## (-111)-oriented monoclinic ZrO2 after surface hydroxylation (4.5 × 10¹⁴ OH/cm² in bridging sites), intact adsorbed BF3, coverage 0.75 per nm²
r²SCAN on r²SCAN+rVV10 geometries results
remark: a bond of the surface opens
vacuum-level shift upon adsorption (vs. the adsorbate-free surface): 0.33 eV

## bare GaAs(110), reacted GaEt3 (split into C4H10Ga (on As) and C2H5 (on Ga)), coverage 0.74 per nm²
r²SCAN on r²SCAN+rVV10 geometries results
remark: other products may be lower
vacuum-level shift upon adsorption (vs. the adsorbate-free surface): -0.47 eV

## pristine β-Ga2O3(010), adsorbed product of the step H2 → H* + H* (H2 dissociates at a bond to H), coverage 0.73 per nm²
r²SCAN on r²SCAN+rVV10 geometries results
remark: the surface is metastable, as it has a lower form; the product may have lower forms
vacuum-level shift upon adsorption (vs. the adsorbate-free surface): -0.20 eV

## (101)-oriented α-cristobalite SiO2 with a single-silanol surface concentration of 4.9 × 10¹⁴ cm⁻², adsorbed product of the step O-Ni(acac)* + N2H4 → O-Ni(NHNH2)* + Hacac (earlier: Ni(acac)2 binds at O-H and loses acac as Hacac), coverage 0.61 per nm²
r²SCAN on r²SCAN+rVV10 geometries results
remark: the product may have lower forms
vacuum-level shift upon adsorption (vs. the adsorbate-free surface): -0.94 eV

## clean wz-ZnO(10-10) surface, reacted HF (split into F (on Zn) and H (on O)), coverage 0.75 per nm²
r²SCAN on r²SCAN+rVV10 geometries results
remark: other products may be lower
vacuum-level shift upon adsorption (vs. the adsorbate-free surface): 0.05 eV

## pristine β-Si3N4(10-10), reacted ZrCl4 (split into Cl2Zr (on N and Si) and 2 × Cl (on Si)), coverage 0.76 per nm²
r²SCAN on r²SCAN+rVV10 geometries results
remark: other products may be lower
vacuum-level shift upon adsorption (vs. the adsorbate-free surface): -0.17 eV

## OH-terminated anatase TiO2(001) (4.7 terminal OH nm⁻²), intact adsorbed XeF2, coverage 0.78 per nm²
r²SCAN on r²SCAN+rVV10 geometries results
remark: the real surface's full reconstruction is left out; at best metastable, as a reacted form is lower
vacuum-level shift upon adsorption (vs. the adsorbate-free surface): -0.25 eV

## HfO2(-111) (monoclinic, fluorinated, F coverage 18.3 nm⁻²), intact adsorbed ClF3, coverage 0.76 per nm²
r²SCAN on r²SCAN+rVV10 geometries results
remark: the surface is metastable, as it has a lower form; partly dissociated, with a bond stretched by over 18%; a bond of the surface opens
vacuum-level shift upon adsorption (vs. the adsorbate-free surface): -0.62 eV